Simulation summary

SCAN gives monoclinic Ge$_{2}$Si$_{2}$N$_{4}$SO (No. 8) (remark: doubtful: it includes the strain energy of another functional's geometry) a mixing energy relative to GeSiN$_{2}$O and GeSiN$_{2}$S in the Cm structure of -54.23 meV atom⁻¹.